Simulation summary

Calculations on a complex of titanium replacing indium and magnesium replacing indium in c-In2O3 (charge +1, spin 1/2, on the In site with 6 O at a mean 2.18 Å and the In site with 6 O at a mean 2.19 Å, about C1 symmetry, nucleus: In with 6 O at 2.15 to 2.32 Å, 3.65 Å from the atom with the most spin) with HSE06 (remark: a lower, rearranged state exists) yield a ¹¹⁵In nuclear quadrupole coupling constant of 179 MHz, an EFG asymmetry parameter η of 0.48, a Voronoi spin population of the atom of -0.002 electrons, an atomic s spin population ρs (PAW sphere) of -0.001 electrons and a PAW-sphere p spin population of the atom of -0.002 electrons.